An ordered substitutional alloy with Ge occupying 1/8 of the Si sites in elemental silicon (Si) (Fd-3m, No. 227) (cell formula Si7Ge, SG P-43m, charge 0, tensile axis [111], other σ_ij = 0) was studied in r²SCAN, where its d_min(Si–Si) at peak stress (neighbor pairs of the unstrained lattice) equals 2.38 Å, its maximum Si-Si distance at maximum stress among pairs that are neighbors at zero strain equals 2.79 Å, its d_min(Si–Ge) at peak stress (neighbor pairs of the unstrained lattice) equals 2.43 Å and its longest Si-Ge distance at maximum stress among pairs that are neighbours in the undeformed lattice equals 2.81 Å.

Within r²SCAN, the (323) twinning boundary of C11b WSi2 is found to have a nearest-neighbour Si–Si spacing (minimum) of 2.40 Å, a shortest silicon-tungsten distance of 2.47 Å and a nearest-neighbour W–W spacing (minimum) of 2.73 Å.